Q: What does r²SCAN give for monoclinic RhIr2Te6 in C2/m?
A: The ratio of the second-greatest to the greatest of the three principal plasma energies is 0.80, the share of sunlight that a flat surface absorbs is 51 %, the transmittance of daylight through a film 10 nm thick is 19 %, the plasmonic quality −ε1/ε2 at 633 nm is 0.00, the reflectance at 633 nm is 49 % and the contrast of the reflectance between polarisations at 633 nm is 4 points.

Q: What does r²SCAN give for monoclinic CuBSeS in Cc?
A: The shear modulus is 61 GPa and the Young's modulus is 154 GPa.